Computed values

crystal	space group	case	theory	avg. 1NN radial relaxation around the defect (+ outward, − inward) [Å]	largest displacement magnitude among host-lattice atoms [Å]
Ba3Hf2MnO9	P-3m1	neutral Hf vacancy, 30-atom cell	GGA-PBEsol	0.144	0.224